DFT results

β-Ga2O3/β-Al1.25In0.25Ga0.5O3 on β-Ga2O3(010) / a dielectric-dependent hybrid + SOC / electron barrier from the first layer into the second: 0.751 eV / computed first layer's gap: 5.04 eV / computed second layer's gap: 5.92 eV
Fm-3m CaS(100) on P21/c HfO2(111) / r²SCAN+rVV10 / work of separation: 0.830 J/m² / shortest distance across: 2.23 Å / interface dipole: -0.635 eV
alumina (0001) [R-3c]/aluminum fluoride (0001) [R-3c] junction, coincidence cell 2 / r²SCAN+rVV10 / work of separation: 2.28 J/m² / shortest distance across: 1.83 Å / interface dipole: -2.38 eV
In2TeO6 (P42/mnm) / r2SCAN / formation energy: -1.56 eV/atom